Calculated properties

Q: What does r²SCAN+rVV10 give for Ag1 Br1 S3 (P-1)?
A: The effective mass of holes at an angle of 5° to [1−10] is 1.1 m_0, the effective mass of holes at an angle of 5° to [110] is 1.2 m_0 and the effective mass of holes at 2° to the ab-plane normal is 19 m_0.

Task: estimate the r²SCAN+rVV10 result for CsKCaBr4 (I4mm).
Answer: hole effective mass mh* in the (001) plane 5.7 m_0 and hole mass parallel to the c-axis 2.5 m_0